r2SCAN predicts that monoclinic V3Mn5Si16 in P21/m has an atomic volume of 12 Å³ per atom.
r2SCAN gives hexagonal CsCu3Sc12Ge3Te12 in P-62m a bulk modulus B of 30 GPa.